{"compound": "AsGa3N4", "space_group": "R3m", "method": "LDA", "volume per atom [Å³ per atom]": 12.2}
{"compound": "BaCaAs2", "space_group": "No. 187", "method": "HSEsol+SOC", "volume per atom [Å³ per atom]": 30.5}
{"compound": "SnSi2Ge3", "space_group": "No. 119", "system": "ε_[001] = -2%, uniaxial", "method": "WC", "volume per atom [Å³ per atom]": 23.4}
{"compound": "Pd5In", "space_group": "R32", "method": "HSE06", "volume per atom [Å³ per atom]": 15.7}
{"compound": "Sr2PbSnO", "space_group": "P4/mmm", "method": "LDA", "volume per atom [Å³ per atom]": 24.7}
{"compound": "IrGe2", "space_group": "No. 58", "method": "HSE12s", "volume per atom [Å³ per atom]": 16.9}
{"compound": "Si6Ge5C", "space_group": "No. 157", "method": "r2SCAN", "volume per atom [Å³ per atom]": 19.0}
{"compound": "NbTa2C2", "space_group": "No. 166", "method": "PET-OMAD-S (machine-learned potential)", "volume per atom [Å³ per atom]": 12.6}